Calculated properties

Within HSE12s, VMoNi₄ (space group Pmmn) (2 + 2 superlattice) is found to have a calculated band gap of 0.00 eV.

Within HSE06 hybrid DFT, ScAgCuGa (space group F-43m) is found to have a volume of 16.4 Å³ per atom.

MgAgHf₂Zr₂Pd₂ (space group P4mm) (1 + 1 superlattice) was studied in MS-PBEl, where its calculated band gap equals 0.00 eV.

ordered Zr₀.₅Ti₀.₅Al₃ (space group P4/nmm) (2 + 2 superlattice) was studied in r2SCAN meta-GGA, where its volume equals 16.4 Å³ per atom.

Within r2SCAN meta-GGA, HgAs2 (space group P63/mmc) (remark: doubtful: it includes the strain energy of another functional's geometry) is found to have an energy of formation of 0.05 eV per atom.

MoNi₃Pd₄ (space group P-4m2) was studied in HSE06 hybrid DFT (remark: doubtful: it includes the strain energy of another functional's geometry), where its energy of formation equals 0.09 eV per atom.

BaNiS₃ (space group P6₃/mmc) was studied in r2SCAN meta-GGA, where its lattice constant a equals 6.608 Å, its lattice constant c equals 5.739 Å, its density equals 4.471 g/cm³, its mean distance to the nearest neighbour equals 2.486 Å and its mean distance from Ba to its 12 nearest neighbours equals 3.414 Å.

Cd4MgHgSe4Te2 (space group Pmn21) (2 + 2 superlattice) was studied in PBEsol+D3, where its volume equals 28.7 Å³ per atom.

Within DFT (PBEsol), Hf2Nb2C2SeS (space group P-6m2) (1 + 1 superlattice) is found to have a volume of 14.4 Å³ per atom.

Co2LiGe (space group Fm-3m) was studied in DFT (PBEsol) (remark: doubtful: the average over energy may be far from the value at the Fermi level itself, and can even change the other way), where its density of states within about 0.4 eV of the Fermi level equals 0.852 states/eV per atom.

Within SevenNet-l3i5 (machine-learned potential), Sr₂Al₂Sn₃ (space group C2/m) is found to have a volume of 28.1 Å³ per atom.

Al₂NbVO₈ (space group F-43m) (1 + 1 superlattice) was studied in DFT-LDA, where its hole mass (harmonic mean over directions) equals 1.523 m_e.

TaMoRh₂ (space group P4/mmm) (3 + 3 superlattice) was studied in r2SCAN meta-GGA, where its calculated band gap equals 0.00 eV.

Within MACE-MPA-0 (machine-learned potential), HfZrNi₂Ge₄ (space group P4mm) is found to have a shear modulus (Hill average) of 70.93 GPa, a Young's modulus (Hill average) of 177.8 GPa, an elastic constant C11 of 210.7 GPa, an elastic constant C12 of 83.95 GPa, an elastic constant C13 of 93.35 GPa and an elastic constant C33 of 139.3 GPa.

SrCaMgH₆ (space group P3m1) (1 + 1 superlattice) was studied in LMBJ, where its hole mass (harmonic mean over directions) equals 0.681 m_e.

Within PET-OMAD-S (machine-learned potential), Ga2PAs (space group Cm) is found to have an energy of formation of -0.35 eV per atom.

When HgS (hexagonal, P3121) is measured, the band gap is 2.0 eV (300 K). rock-salt HgS was studied in HSE06 hybrid DFT, where its calculated band gap equals 0.00 eV.

Ta3Nb3Te2 (space group R32) (1 + 1 superlattice) was studied in HSE06 hybrid DFT, where its density of states within about 0.4 eV of the Fermi level equals 0.411 states/eV per atom.

Li₂TaNbO₄ (space group P-6m2) (3 + 3 superlattice) was studied in DFT (PBEsol), where its volume equals 9.4 Å³ per atom.

VMoC₂ (space group P3m1) (2 + 2 superlattice) was studied in PET-OMat-S (machine-learned potential), where its shear modulus (Hill average) equals 183.8 GPa, its Young's modulus (Hill average) equals 463.7 GPa, its highest zone-centre vibration of the computed cell equals 723.3 cm⁻¹, its Poisson's ratio (Hill average) equals 0.262, its longitudinal speed of sound in a polycrystal equals 8.904 km/s and its transverse speed of sound in a polycrystal equals 5.059 km/s.

MgCdY₆Al₄ (space group P4/mmm) (1 + 1 superlattice) was studied in WC, where its density of states within about 0.4 eV of the Fermi level equals 0.605 states/eV per atom.

Within DFT (PBEsol), Sr₃Pb₃Sn₂O₂ (space group R-3m) (2 + 2 superlattice) is found to have a volume of 25.7 Å³ per atom.

Within DFT (PBEsol), Fe₃AlSi₂ (space group P4/mmm) is found to have an energy of formation of -0.57 eV per atom.

NbVSe₄ (space group R3m) (2 + 2 superlattice) was studied in PBEsol+DMFT, where its largest lasting moment of a d shell in the paramagnet equals 0.679 μB, its largest instantaneous moment of a d shell equals 1.950 μB and its mass enhancement of the quasiparticles equals 1.488.